- GaAl7N8 (space group Cm), Cr on Ga's site, an ordered alloy: HSE nearest-neighbour Cr–N distance, charge state -1 2.02 Å, off-center displacement of Cr (charge state -1) 0.02 Å, nearest-neighbour Cr–N distance, charge state -2 2.11 Å, off-center displacement of Cr (charge state -2) 0.11 Å
- ScAl7N8 (space group Cm), Cr on Sc's site, an ordered alloy: HSE nearest-neighbour Cr–N distance, charge state +2 1.78 Å, off-center displacement of Cr (charge state +2) 0.04 Å, nearest-neighbour Cr–N distance, charge state 0 1.94 Å, off-center displacement of Cr (charge state 0) 0.02 Å, nearest-neighbour Cr–N distance, charge state -1 2.02 Å, off-center displacement of Cr (charge state -1) 0.10 Å
- hexagonal boron nitride, substitutional chromium on the boron site: r²SCAN+rVV10 (remark: this charge state isn't settled) nearest-neighbour Cr–N distance, charge state -1 1.88 Å, off-center displacement of Cr (charge state -1) 1.15 Å, nearest-neighbour Cr–N distance, charge state -2 1.91 Å, off-center displacement of Cr (charge state -2) 1.11 Å